DFT results

Compound  System  Theory  Remark  Result
rock salt-type GaN:Li,Zr (12.5% Li, 25% Zr, relative to all cations)  stress-free, one quasi-random Ga30Zr12Li6N48 cell  r²SCAN  not checked against measurements  unit-cell edge length a 4.430 Å
GaN:In (8.33 cat%), layered hexagonal structure with the layers fixed flat  clamped to the wurtzite phase's (0001) plane at 0% biaxial strain, one quasi-random Ga44In4N48 cell  r²SCAN  not checked against measurements  unit-cell edge length a 3.214 Å; c lattice parameter 5.202 Å
RP-structured Ca5Zr4O13  stress-free, space group Cmc21, the ideal Ruddlesden-Popper cell's axes a ≤ b  r2SCAN+rVV10  -  unit-cell edge length a 4.017 Å; b-axis length 4.017 Å; unit cell parameter c 35.739 Å; formula-unit volume 288.23 Å^3
polar orthorhombic (Pca21) HfO2 with S on 6.25% of the anion sites  stress-free, Hf32O60S4 cell  LDA  not checked against measurements  unit-cell edge length a 5.236 Å; b-axis lattice constant 5.059 Å; c lattice parameter 5.011 Å
Gd/F co-substituted polar orthorhombic Hf0.5Zr0.5O2, Gd at 12.5% of the cation sublattice and F at 6.25% of the anion sublattice  stress-free, one quasi-random Hf14Zr14Gd4O60F4 cell  GGA-PBEsol  not checked against measurements  unit-cell edge length a 5.281 Å; b-axis lattice constant 5.085 Å; c lattice parameter 5.121 Å
zinc blende GaN with Zn on 8.33% of the cation sites and Sn on 8.33% of the cation sites  stress-free, one quasi-random Ga40Zn4Sn4N48 cell  r2SCAN+rVV10  not checked against measurements  unit-cell edge length a 4.533 Å
rutile TiO2 with 1 Ti replaced by Ga and 1 by V in a supercell of 16 formula units  lowest arrangement found, stress-free, space group Cm, the ideal rutile cell's axes a ≤ b  r2SCAN+rVV10  not checked against measurements  unit-cell edge length a 4.583 Å; b-axis length 4.583 Å; unit cell parameter c 2.948 Å; formula-unit volume 30.96 Å^3; maximum angular distortion of the unit cell from 90° 0.3 °
(101)-oriented TiO2/ZrO2 superlattice in the rutile structure  2 and 2 cation planes in turn, stress-free, space group P21/c, the ideal rutile cell's axes  GGA-PBEsol  not checked against measurements  unit-cell edge length a 4.720 Å; b-axis length 4.729 Å; unit cell parameter c 3.098 Å; formula-unit volume 34.57 Å^3; maximum angular distortion of the unit cell from 90° 0.3 °
rock salt-type GaN:Mg,Sn (25% Mg, 25% Sn, relative to all cations)  stress-free, one quasi-random Ga24Mg12Sn12N48 cell  r²SCAN  not checked against measurements  unit-cell edge length a 4.359 Å
polar Pca2₁ phase of Hf0.5Zr0.5O2 with 6.25 cat.% Tb and compensating vacancies on 1.56% of O sites  stress-free, one quasi-random Hf15Zr15Tb2O63 cell  r²SCAN  not checked against measurements  unit-cell edge length a 5.283 Å; b-axis lattice constant 5.069 Å; c lattice parameter 5.109 Å
Sr+Si co-substituted GaN in the zinc blende structure (cation site fractions: Sr 4.17%, Si 4.17%)  stress-free, one quasi-random Ga44Sr2Si2N48 cell  GGA-PBEsol  not checked against measurements  unit-cell edge length a 4.525 Å
boron-substituted rock-salt MgO with 2 Mg vacancies, 4 B for Mg per 16 formula units  lowest arrangement found, stress-free, space group Cm, pseudocubic axes a ≤ b ≤ c  LDA  not checked against measurements; the rock-salt cell is partly reconstructed  unit-cell edge length a 4.164 Å; b-axis length 4.164 Å; unit cell parameter c 4.251 Å; formula-unit volume 18.43 Å^3; maximum angular distortion of the unit cell from 90° 0.5 °